DFT results

When Al substituting for Sn in PbSnS2 [R-3m] (1 in 7) is calculated with rVV10 (remark: doubtful: it includes the strain energy of another functional's geometry), the energy of substitution is 0.23 eV.

We ran HSE06 on a (100)-oriented tetragonal NiPt₈ surface [I4/mmm] (t_film = 12.3 Å) and found that its magnetic moment per atom is 0.50 μ_B/atom.

We ran HSE06 on a (110)-oriented orthorhombic RhGdSi surface [Pnma] (t_film = 3.7 Å) and found that its workfunction is 3.30 eV.

When the (100) surface of Ru3Ga2Al [Cmmm] (8.4 Å film) is calculated with AM05, the calculated energy gap is 0.00 eV.

When Si2Sb2Te3S3 [P1] is calculated with LMBJ (remark: doubtful), the conduction-band effective mass is 0.45 m_e.

When tetragonal Ru₂YLaSi₂ [P4mm] is calculated with HSE06, the formation energy per atom is -0.96 eV/atom.

We ran r2SCAN on a substitutional platinum dopant (site 1 of 2) in monoclinic Cu [C2/m] (sublattice concentration 1/27) and found that its mean density of states in a window of roughly ±0.4 eV centred on EF is 0.271 states/eV per atom.

We ran HSE06 on a (100)-oriented tetragonal Cd₄MgO₅ surface [I4̄] (t_film = 11.8 Å) and found that its calculated energy gap is 0.93 eV.

When the (001) surface of CaZnP [C2/m] (18.8 Å film) is calculated with PET-MAD-S 1.6 (machine-learned potential), the specific surface energy is 0.56 J m-2.

We ran LDA on trigonal TiHfSSe₃ [P3m1] and found that its mean density of states in a window of roughly ±0.4 eV centred on EF is 0.340 states/eV per atom.

We ran r2SCAN on zirconium replacing lanthanum in cubic Al₄ScLa [F4̄3m] (doped with 12.5% zirconium) and found that its a is 7.831 angstrom, its average bond length at the dopant site (16 nearest neighbors) is 3.191 angstrom and its ΔV_atom/V_atom is -1.676 %.

We ran rMS-RPBEl on a neutral calcium vacancy (10-fold site) in tetragonal Bi₂Ca₄O [I4/mmm] (35-atom supercell, elemental reference states) (remark: doubtful: it includes the strain energy of another functional's geometry) and found that its defect formation enthalpy ΔHf is 3.42 eV.